Simulation summary

crystal  symmetry  system  functional  remark  volume [A^3/atom]
In2NP  P3m1  pressurized to 1.5 GPa  PET-OMAD-S (machine-learned potential)  -  20
BaSnZnSb2  Cmc21  -  PBEsol  -  30
LiZrPdGa  F-43m  -  TPSS  -  16
ScRhNiIn  F-43m  -  vdW-DF-cx  -  16
NbPd2  Immm  -  LDA  -  15
B5N3AsP  Amm2  -  HSE06  -  11
HfTiGe2O8  I-4  pressurized to 2 GPa  r²SCAN  -  10
Pd5SbGe  P4/mmm  -  PBEsol  -  16
Y3BiO7  Cmcm  -  PBEsol  -  14
Ni5Ag3  Cmmm  -  PBEsol  -  13
Ba3IrO6  C2/m  -  optPBE-vdW  not the ground state  17
Ta2Nb3VC3  P3m1  -  PBEsol  -  13
CoWMo6  C2/m  -  PET-OMat-S (machine-learned potential)  not the ground state  15
BaAuGaSn2  I4mm  -  PET-OMat-S (machine-learned potential)  -  27
Cd2MgSe2Te  Immm  -  r²SCAN  -  24
LaAlSn2  P-3m1  -  HSE06  -  28